compound; space group; system; functional; remark; result
self-trapped holes (a peroxide at charge +2) in amorphous In-Ga-Zn oxide (In:Ga:Zn = 3:1:1); -; mean over sites at the top of the valence band; r2SCAN; "a learned potential made the glass; not checked against measurements, and a related check on crystals missed"; "transition level below conduction band (+2/0) 1.20 eV; transition level above valence band (+2/0) -0.04 eV"
fluorinated α-Al2O3(0001) with 15.3×10¹⁴ F/cm²; -; reaction Al* + 3 F* + 2 CO(g) → Al vacancy + AlF3(CO)2(g) at a top Al atom (originally bonded to 3 O and 3 F), surface area of 1.37 nm² per cell; r²SCAN+rVV10; not checked against measurements; overall reaction energy per atom removed 3.69 eV
a-Al2O3 on a-SiO2; -; "O atom (bonded to 1 H at 1.00 Å and 2 Al at 1.77 to 1.80 Å; bonded to the added H; 1.2 Å into the amorphous Al2O3 from the interface) at interstitial H (charge +1; 0.4 Å into the amorphous Al2O3 from the interface) in a stack"; HSE06 ΔSCF; "atoms' shifts narrowly missed their lab check; one small model of the interface"; core-level O 1s binding-energy shift (relative to the same atom without the defect) 3.76 eV
the gas-phase dissociative electron attachment e⁻ + RuCl3 → RuCl2⁻ + Cl; -; -; r²SCAN-D4//ωB97X-D3(BJ); not checked against measurements; thermochemical threshold energy at 0 K 0.32 eV
adsorbed platinum cluster of 6 atoms on single-layer WSe2; -; most favorable adsorption geometry found, cluster unreacted with the surface; r²SCAN+rVV10; this method missed its lab check; "binding energy per atom against isolated adatoms (positive if bound) 1.32 eV; energy to detach one atom as an isolated adatom 2.04 eV; energy per atom relative to the bulk metal 2.12 eV; binding energy per atom against free atoms (positive if bound) 3.99 eV; energy to split into adsorbed clusters of 4 and 2 atoms 2.94 eV; energy to split into adsorbed clusters of 3 and 3 atoms 3.11 eV"
SiIOC(CH3)(CHC(CH3)(O)) adsorbed on Si-terminated MnP-type RhSi(011) (axes b < a < c); -; -; rev-vdW-DF2; -; "O-Si bond length within the adsorbate 1.65 Å; Si-I bond length within the adsorbate 2.59 Å"
wurtzite AlN with 33.3% Lu on the cation sublattice; -; biaxially strained (-2%) (0001) film, single Al32Lu16N48 SQS, coherent polarization reversal through the layered hexagonal phase; HSE06 on r²SCAN+rVV10 geometries; not checked against measurements; switching barrier 466.8 meV per formula unit
cleavage of the Si–N bond of the silicon nitride cluster model Si(OH)3-NHSiH3 by NH3 in aqueous solution; -; 3 added explicit waters, c(etchant) = 1 mol/L, along the associative path; B3LYP-D4/C-PCM; "this method missed its lab check; ωB97M-V's Si-N barriers are far below those from measured etch rates"; Gibbs energy rise at 25 °C (between the two points that set ωB97M-V's barrier) 101.9 kJ/mol
gaseous ZnBrI⁻; -; doublet, anion of: bromoiodozinc; ωB97X-D3(BJ); -; "harmonic wavenumber (mode 1 of 3 in ascending order) 56 cm-1; harmonic wavenumber (mode 2 of 3 in ascending order) 175 cm-1; harmonic wavenumber (mode 3 of 3 in ascending order) 227 cm-1"
Al; Fm-3m; Ir on Al's site at the coherent twin boundary on (111); PBEsol on rescaled r²SCAN geometries (VASP); not checked against measurements; "segregation energy (on the site nearest the fault plane, negative if bound) 0.006 eV; segregation energy (on the lowest site near the fault, negative if bound) -0.028 eV"
gas-phase reaction Sn(nBu)Cl3 → SnCl3 + nBu; -; -; r²SCAN-D4//PBE0-D3(BJ); -; bond dissociation enthalpy at 298 K 247.3 kJ/mol
gas-phase dissociative ionization e⁻ + AlMeBr2 → AlBr2 + CH3⁺ + 2 e⁻; -; -; B2GP-PLYP-D3(BJ)//ωB97X-D3(BJ); not checked against measurements; thermochemical threshold energy at 0 K 13.19 eV